monoclinic (P21/c) HfO2 with Er on 6.25% of the cation sites and compensating vacancies on 1.56% of the O sites (clamped to the polar phase's (001) plane at +2% biaxial strain, in its own lowest orientation, one quasi-random Hf30Er2O63 cell) was studied in HSE06 on r2SCAN+rVV10 geometries (remark: not checked against measurements), where its energy difference from the polar Pca2_1 film, E − E_film(Pca2_1) equals -86.0 meV per formula unit.

antipolar orthorhombic (Pbca) HfO2 with Gd on 12.5% of the cation sites and compensating vacancies on 3.12% of the O sites (clamped to the polar phase's (001) plane at 0% biaxial strain, in its own lowest orientation, one quasi-random Hf28Gd4O62 cell) was studied in r2SCAN+rVV10 (remark: not checked against measurements), where its energy difference from the polar Pca2_1 film, E − E_film(Pca2_1) equals -3.5 meV per formula unit.

Within DFT-r2SCAN, La:HfO2 in the antipolar Pbca phase, 6.25 cation% La, with compensating V_O on 1.56% of O sites (-1% biaxial strain relative to the polar phase's (111) plane, lowest-energy orientation for this phase, one Hf30La2O63 SQS cell) (remark: not checked against measurements) is found to have an energy difference from the polar Pca2_1 film, E − E_film(Pca2_1) of -6.7 meV per formula unit.

Within HSE06 on r2SCAN+rVV10 geometries, Ga-doped polar orthorhombic ZrO2 (Pca2₁) with Ga on 6.25% of cation sites and charge-compensating vacancies on 1.56% of O sites (+2% biaxial strain relative to the polar phase's (111) plane, lowest-energy orientation for this phase, one Zr30Ga2O63 SQS cell) (remark: not checked against measurements) is found to have an energy difference from the polar Pca2_1 film, E − E_film(Pca2_1) of 0.0 meV per formula unit.